DFT results

MgO (space group Fm-3m), lithium substituting for magnesium, charge 0, spin 1/2, about C4v symmetry, nucleus: O with 5 Mg at 2.14 to 2.21 Å and 1 Li at 2.30 Å, with the most spin / DD-PBE0 on HSE06 geometries (remark: HSE06, which gave the structure, may spread the hole too far) / isotropic ¹⁷O hyperfine constant A_iso: -44.6 MHz / anisotropic ¹⁷O hyperfine coupling constant b (A∥ = a + 2b): -115 MHz / ¹⁷O nuclear quadrupole coupling e²Qq/h: -15.2 MHz / spin density integrated over the atom's Voronoi cell: 0.764 electrons
alpha-Al2O3 (space group R-3c), Pt on Al's site, charge +2, spin 1/2, about C1 symmetry, nucleus: O with 4 Al at 1.85 to 2.00 Å, 3.49 Å from the atom with the most spin / PBEsol on HSE06 geometries / isotropic ¹⁷O hyperfine constant A_iso: -2.26 MHz / anisotropic ¹⁷O hyperfine coupling constant b (A∥ = a + 2b): -6.77 MHz / ¹⁷O nuclear quadrupole coupling e²Qq/h: 1.74 MHz / spin density integrated over the atom's Voronoi cell: 0.041 electrons